[HSE06] Cu2V2O7 in Fdd2, (010) surface, 5.1 Å film (remark: not the ground state): electron affinity = 5.57 eV
[PBEsol] tetragonal ordered K0.2Na0.8I(110) surface in I4/mmm, 9.8 Å thick layer: electron affinity = 2.12 eV